Computed values

DFT-HSE06 run on MgTiCuPt [F-43m] finished: N(E) within ~0.2 eV of EF = 0.598 states/eV per atom, average Fermi velocity = 4.237 10⁵ m/s
optB86b-vdW run on Ge3C [R3m] finished: N(E) within ~0.2 eV of EF = 0.137 states/eV per atom
DFT-r2SCAN run on NbW6 [R-3m] finished: N(E) within ~0.2 eV of EF = 0.378 states/eV per atom
vdW-DF-cx run on V2Rh3 [Immm], at 4 GPa finished: N(E) within ~0.2 eV of EF = 1.052 states/eV per atom
DFT-r2SCAN run on LaZrB4 [P6/mmm] finished: N(E) within ~0.2 eV of EF = 0.290 states/eV per atom, arithmetic mean of the Voigt and Reuss shear moduli = 169.9 GPa, isotropic Young's modulus in the Voigt–Reuss–Hill (VRH) scheme = 385.9 GPa, C11 = 401.4 GPa, C12 = 44.52 GPa, C13 = 78.07 GPa
DFT-PBEsol run on Li2Hg2PSb [R3m] finished: N(E) within ~0.2 eV of EF = 0.096 states/eV per atom
DFT-r2SCAN run on Sr4Au2N [I4/mmm] finished: N(E) within ~0.2 eV of EF = 0.450 states/eV per atom
optPBE-vdW run on SrPt2ZnCd [I-4m2] finished: N(E) within ~0.2 eV of EF = 0.389 states/eV per atom
r2SCAN+rVV10+SOC run on CrGa2S4 [P-3m1] finished: N(E) within ~0.2 eV of EF = 0.503 states/eV per atom, largest local spin magnetic moment μ_spin = 3.628 Bohr magnetons, maximum absolute site-resolved orbital moment m_orb = 0.017 Bohr magnetons
DFT-HSE06 run on Sc2C [P-3m1], -1% biaxial strain in the (0001) plane finished: N(E) within ~0.2 eV of EF = 0.513 states/eV per atom, average Fermi velocity = 2.736 10⁵ m/s, ΔE vs. the undeformed cell = 2.987 meV per atom, average in-plane stress (tensile positive) = -2.744 GPa
DFT-HSE06 run on Mo2IrNi [Pmmm] finished: N(E) within ~0.2 eV of EF = 0.425 states/eV per atom, average Fermi velocity = 6.609 10⁵ m/s
DFT-HSE06 run on A15 Nb3Au, under biaxial strain of +1% in the (110) plane, other dimensions fixed finished: N(E) within ~0.2 eV of EF = 1.274 states/eV per atom, ΔE vs. the undeformed cell = 4.468 meV per atom, average in-plane stress (tensile positive) = 4.086 GPa